Mo(110), with half a layer of O in threefold hollows (2×1), O atom (bonded to C, and to 2 Mo of the surface; one of 2 alike) of intact adsorbed tricarbonyl(1,3-cyclohexadiene)ruthenium, coverage 0.89 per nm²; PBEsol ΔSCF on r2SCAN+rVV10 geometries (remark: not checked against measurements; a bond of the surface opens); core-level O 1s binding-energy shift (relative to O bonded to C in gaseous Ru(chd)(CO)3, after adding the adsorbate-free surface's work function) -2.38 eV
monoclinic HfO2 [P21/c], Cu interstitial paired with a Ba-for-Hf substitution, charge -1, atom: O with 2 Hf at 1.99 to 2.11 Å, 1 Cu at 2.04 Å and 1 Ba at 2.46 Å, 2.0 Å from the defect; PBEsol ΔSCF on r2SCAN geometries (remark: such values missed their lab check); O 1s XPS chemical shift vs. the equivalent site in the defect-free crystal -0.41 eV; O 1s core-level shift with respect to the site-averaged pristine bulk value -0.65 eV
SiO2 with an underlying Si3N4 layer, O atom (bonded to 3 Si at 1.78 to 1.92 Å; 4.4 Å from the defect's centre; 1.7 Å into the amorphous SiO2 from the interface) at an O vacancy (charge +2; 5.2 Å into the amorphous SiO2 from the interface) in a stack; PBEsol ΔSCF on HSE06 geometries (remark: atoms' shifts narrowly missed their lab check; one small model of the interface; not converged with the cell's size); ΔBE (O 1s, same atom, with defect minus without) 2.72 eV; O 1s initial-state shift referenced to the same atom without the defect 3.14 eV
amorphous oxide with a metal composition of In:Ga:Zn = 1:1:4, O atom (neighbours Ga at 1.91 Å (which has 4 O), Ga at 1.94 Å (4 O), Zn at 2.04 Å (4 O), In at 2.28 Å (5 O); 3.13 Å from the defect) at an O vacancy holding one H (charge +1; as H on metal; the missing O was bonded to 2 In and 2 Zn; nearest metals In at 1.9 Å, Zn at 2.0 Å, Zn at 2.2 Å, In at 3.0 Å and Ga at 3.0 Å); HSE06 ΔSCF on r2SCAN geometries (remark: not checked against measurements; a learned potential made the glass; without the cell's charged background, about 0.2 eV higher per unit of positive charge); O 1s BE shift vs. mean O BE of the defect-free film 0.84 eV
monoclinic ZrO2 [P21/c], Zr-site vacancy paired with a Cl-for-O substitution, charge -1, on the O site with 3 Zr at 2.05 to 2.16 Å, atom: O with 1 Cl at 1.67 Å and 2 Zr at 2.17 to 2.36 Å, 1.7 Å from the defect; r2SCAN ΔSCF (remark: such values missed their lab check); O 1s XPS chemical shift vs. the equivalent site in the defect-free crystal 2.06 eV; O 1s core-level shift with respect to the site-averaged pristine bulk value 1.83 eV; O 1s BE shift due to initial-state effects, relative to the same lattice site in the pristine bulk 2.00 eV; final-state contribution to the O 1s core-level shift relative to the same site in the perfect crystal 0.06 eV
bilayer of a-Al2O3 on top of a-SiO2, O atom (bonded to 3 Al at 1.71 to 1.84 Å; 2.3 Å from the defect's centre; 2.8 Å into the amorphous Al2O3 from the interface) at an O vacancy (charge +2; 2.6 Å into the amorphous Al2O3 from the interface) in a stack; HSE06 ΔSCF (remark: atoms' shifts narrowly missed their lab check; one small model of the interface; not converged with the cell's size); ΔBE (O 1s, same atom, with defect minus without) 2.38 eV
amorphous oxide of In and Zn in the atomic ratio 1:5, O atom (neighbours Zn at 1.96 Å (which has 5 O), Zn at 1.99 Å (4 O), Zn at 2.01 Å (4 O), In at 2.08 Å (4 O); 2.57 Å from the defect) at an O vacancy holding one H (charge -1; as H on metal; the missing O was bonded to 2 In and 1 Zn; nearest metals In at 1.7 Å, Zn at 1.8 Å, In at 2.6 Å, Zn at 2.8 Å and In at 3.0 Å); HSE06 ΔSCF on r2SCAN geometries (remark: not checked against measurements; a learned potential made the glass; it may ionize in a larger cell; metals trap two of the electrons, and in HSE06 such forms are almost never as stable as charge +1; without the cell's charged background, about 0.2 eV higher per unit of positive charge); O 1s BE shift vs. mean O BE of the defect-free film -0.39 eV
amorphous In-Zn oxide (In:Zn = 5:1), O atom (neighbours Zn at 1.97 Å (which has 4 O), In at 2.07 Å (6 O), In at 2.14 Å (5 O); 2.97 Å from the defect) at interstitial H (charge -1; as H on metal; nearest metals In at 1.8 Å, In at 1.9 Å, In at 3.0 Å, In at 3.5 Å and Zn at 3.6 Å); r2SCAN ΔSCF (remark: not checked against measurements; a learned potential made the glass; usually not the lowest form at this charge; without the cell's charged background, about 0.2 eV higher per unit of positive charge); O 1s BE shift vs. mean O BE of the defect-free film -0.13 eV
amorphous oxide with a metal composition of In:Ga:Zn = 5:1:3, O atom (of a hydroxyl; neighbours In at 2.19 Å (which has 6 O), In at 2.32 Å (5 O), In at 2.41 Å (6 O); H at 0.985 Å; 0.98 Å from the defect) at two interstitial H from a split H2 (charge 0; as one H on metal and a hydroxyl; the metals nearest to either H are Zn at 1.7 Å, Zn at 2.0 Å, In at 2.5 Å, In at 2.6 Å and In at 2.6 Å); HSE06 ΔSCF on r2SCAN geometries (remark: a learned potential made the glass); O 1s BE shift vs. mean O BE of the defect-free film 1.41 eV
ordered Hf0.5Zr0.5O2 [Pc], Y-for-Hf substitution paired with a La-for-Hf substitution, polar orthorhombic phase, Hf and Zr in alternate (001) planes, charge 0, atom: O with 1 O at 1.49 Å, 1 Zr at 2.15 Å, 1 Y at 2.25 Å and 1 La at 2.49 Å, 2.3 Å from the defect; HSE06 ΔSCF on r2SCAN geometries (remark: such values missed their lab check); O 1s XPS chemical shift vs. the equivalent site in the defect-free crystal 3.27 eV; O 1s core-level shift with respect to the site-averaged pristine bulk value 3.03 eV
amorphous oxide with a metal composition of In:Ga:Zn = 4:2:3, O atom (neighbours Ga at 1.79 Å (which has 4 O), Zn at 1.90 Å (4 O), Zn at 1.90 Å (4 O); 3.62 Å from the defect) at an O vacancy holding one H (charge -1; as H on metal; the missing O was bonded to 1 In, 1 Ga and 1 Zn; nearest metals Ga at 1.8 Å, Zn at 2.5 Å, In at 2.6 Å, Zn at 3.0 Å and In at 3.5 Å); r2SCAN ΔSCF (remark: not checked against measurements; a learned potential made the glass; it may ionize in a larger cell; metals trap two of the electrons, and in HSE06 such forms are almost never as stable as charge +1; without the cell's charged background, about 0.2 eV higher per unit of positive charge); O 1s BE shift vs. mean O BE of the defect-free film -0.45 eV
bare wurtzite ZnO(10-10), O atom (bonded to Mo, and to Zn of the surface) of intact adsorbed MoO2Cl2, coverage 0.75 per nm²; r2SCAN ΔSCF on r2SCAN+rVV10 geometries (remark: not checked against measurements; partly dissociated, with a bond stretched by over 18%; at best metastable, as a reacted form is lower; less sure, as electrons probably drifted into a level that the hole pulls down); chemical shift ΔE_b of the oxygen 1s binding energy relative to oxygen bonded to molybdenum in MoO2Cl2 vapour -2.01 eV; final-state term of ΔBE(O 1s) vs. gas-phase MoO2Cl2 (reference O bonded to Mo) -1.52 eV
amorphous SiO2 on amorphous InGaZnO4 (model 2), O atom (bonded to 1 Zn at 2.03 Å and 2 In at 2.09 to 2.10 Å; 2.6 Å from the defect's centre; 3.1 Å into the amorphous InGaZnO4 from the interface) at a Ga vacancy with added H (charge 0; 1.3 Å into the amorphous InGaZnO4 from the interface) in a stack; PBEsol ΔSCF on HSE06 geometries (remark: atoms' shifts narrowly missed their lab check; one small model of the interface; includes a wider rearrangement of the stack; atoms move off their sites); ΔBE (O 1s, same atom, with defect minus without) -0.29 eV; O 1s initial-state shift referenced to the same atom without the defect 0.06 eV; final-state contribution to the O 1s core-level shift relative to the same atom without the defect -0.35 eV
amorphous oxide of In and Ga in the atomic ratio 1:2, O atom (neighbours Ga at 1.83 Å (which has 4 O), Ga at 1.89 Å (4 O), In at 2.16 Å (4 O)), defect-free, quenched sample 4; HSE06 ΔSCF on r2SCAN geometries (remark: not checked against measurements; a learned potential made the glass); O 1s BE shift vs. mean O BE of the defect-free film 0.78 eV
amorphous oxide with a metal composition of In:Ga:Zn = 1:3:6, O atom (of a hydroxyl; neighbours Zn at 2.01 Å (which has 5 O), Ga at 2.06 Å (6 O); H at 0.967 Å; 0.97 Å from the defect) at interstitial H (charge -1; as a hydroxyl; nearest metals Zn at 2.5 Å, Ga at 2.5 Å, Zn at 2.5 Å, Ga at 2.7 Å and Zn at 3.0 Å); HSE06 ΔSCF on r2SCAN geometries (remark: a learned potential made the glass; metals trap two of the electrons, and in HSE06 such forms are almost never as stable as charge +1; includes a lasting rearrangement of the glass; without the cell's charged background, about 0.2 eV higher per unit of positive charge); O 1s BE shift vs. mean O BE of the defect-free film 0.60 eV
amorphous oxide with a metal composition of In:Ga:Zn = 3:2:1, O atom (neighbours Ga at 1.86 Å (which has 4 O), Ga at 1.93 Å (5 O), In at 2.28 Å (6 O), In at 2.37 Å (6 O)), defect-free, quenched sample 8; r2SCAN ΔSCF (remark: not checked against measurements; a learned potential made the glass); O 1s BE shift vs. mean O BE of the defect-free film 0.42 eV
amorphous In-Ga-Zn oxide (In:Ga:Zn = 1:2:1), O atom (of a hydroxyl; neighbours Ga at 1.84 Å (which has 4 O), In at 2.11 Å (6 O); H at 1.002 Å; 1.0 Å from the defect) at an O vacancy holding two H (charge +2; as one H on metal and a hydroxyl; the missing O was bonded to 1 In, 1 Ga and 1 Zn; nearest metals Zn at 1.9 Å, Ga at 2.1 Å, In at 2.9 Å, Ga at 3.3 Å and Ga at 3.3 Å); LAK ΔSCF on r2SCAN geometries (remark: a learned potential made the glass; without the cell's charged background, about 0.2 eV higher per unit of positive charge); O 1s BE shift vs. mean O BE of the defect-free film 1.48 eV
bilayer of a-HfO2 on top of a-InGa3Zn2O8, O atom (bonded to 1 H at 0.97 Å, 1 Zn at 2.02 Å, 1 In at 2.18 Å and 1 Hf at 2.30 Å; bonded to the added H; 0.1 Å into the amorphous InGa3Zn2O8 from the interface) at a Ga vacancy with added H (charge +1; spin moment 1 μB; 1.4 Å into the amorphous InGa3Zn2O8 from the interface) in a stack; PBEsol ΔSCF on HSE06 geometries (remark: atoms' shifts narrowly missed their lab check; one small model of the interface; the mean of any spin-split line; includes a wider rearrangement of the stack; atoms move off their sites; the passivant doesn't stay bonded at the defect); ΔBE(O 1s) vs. the interior mean of defect-free amorphous InGa3Zn2O8 1.37 eV
beta-Ga2O3 [C2/m], In on Ga's site next to Si on Ga's site, charge +1, on the Ga site with 6 O at 1.94 to 2.07 Å and the Ga site with 4 O at 1.84 to 1.87 Å, atom: O with 1 Si at 1.64 Å, 1 Ga at 1.88 Å and 1 In at 2.16 Å, 1.6 Å from the defect; PBEsol ΔSCF on r2SCAN geometries (remark: such values missed their lab check); O 1s XPS chemical shift vs. the equivalent site in the defect-free crystal 1.07 eV; O 1s core-level shift with respect to the site-averaged pristine bulk value 1.18 eV
non-crystalline HfO2 on top of a single WS2 monolayer, O atom (bonded to 3 Hf at 2.07 to 2.23 Å; 0.0 Å from the defect's centre; 1.6 Å into the amorphous HfO2 from the interface) at an O dangling bond (backed by three Hf) (charge -1; 1.6 Å into the amorphous HfO2 from the interface) in a stack; HSE06 ΔSCF on HSE06+D3(BJ) geometries (remark: atoms' shifts narrowly missed their lab check; one small model of the interface); ΔBE(O 1s) vs. the interior mean of defect-free amorphous HfO2 -1.24 eV
hydrogen-passivated Ge(100)-2×1 surface with a single H on every dimer atom, O atom (in HO3; bonded to O, and to Ge of the surface) of reacted O3 (turned into HO3 (with H from the slab, on Ge)), coverage 0.78 per nm²; r2SCAN ΔSCF on r2SCAN+rVV10 geometries (remark: not checked against measurements; other products may be lower; less sure, as electrons probably drifted into a level that the hole pulls down); O 1s core-level shift with respect to O bound to another O in gaseous O3 -5.24 eV; final-state relaxation contribution to the O 1s chemical shift referenced to O bonded to O in the free O3 molecule -3.26 eV
bilayer of a-HfO2 on top of a-SiO2, O atom (bonded to 1 O at 1.44 Å and 2 Hf at 2.14 Å; 2.5 Å from the defect's centre; 1.0 Å into the amorphous HfO2 from the interface) at interstitial O (charge 0; 0.7 Å into the amorphous SiO2 from the interface) in a stack; PBEsol ΔSCF on HSE06 geometries (remark: atoms' shifts narrowly missed their lab check; one small model of the interface; includes a wider rearrangement of the stack; atoms move off their sites); ΔBE (O 1s, same atom, with defect minus without) 1.61 eV; O 1s initial-state shift referenced to the same atom without the defect 2.06 eV; final-state contribution to the O 1s core-level shift relative to the same atom without the defect -0.45 eV
amorphous oxide of In and Zn in the atomic ratio 1:3, O atom (of a hydroxyl; neighbours Zn at 1.99 Å (which has 4 O), In at 2.22 Å (4 O), Zn at 2.42 Å (5 O); H at 0.978 Å; 0.98 Å from the defect) at interstitial H (charge -1; as a hydroxyl; nearest metals Zn at 2.5 Å, In at 2.5 Å, Zn at 2.6 Å, In at 2.7 Å and Zn at 2.7 Å); LAK ΔSCF on r2SCAN geometries (remark: a learned potential made the glass; it may ionize in a larger cell; metals trap two of the electrons, and in HSE06 such forms are almost never as stable as charge +1; without the cell's charged background, about 0.2 eV higher per unit of positive charge); O 1s BE shift vs. mean O BE of the defect-free film 0.42 eV
HfO2 on Si(001), O atom (bonded to 1 Si at 1.59 Å and 1 Hf at 2.08 Å with an angle of 143°; 3.4 Å from the defect's centre; 1.0 Å into the amorphous HfO2 from the interface) at a Si dangling bond (backed by two Si and one O) with P in place of the Si (charge -2; 0.4 Å into the Si from the interface) in a stack; PBEsol ΔSCF on HSE06 geometries (remark: atoms' shifts narrowly missed their lab check; one small model of the interface; includes a wider rearrangement of the stack); ΔBE(O 1s) vs. the interior mean of defect-free amorphous HfO2 -0.86 eV; initial-state contribution to the O 1s core-level shift relative to the mean line position inside defect-free amorphous HfO2 -0.85 eV; final-state relaxation component of the oxygen 1s photoemission shift from the average line inside the amorphous HfO2 before the defect is introduced -0.01 eV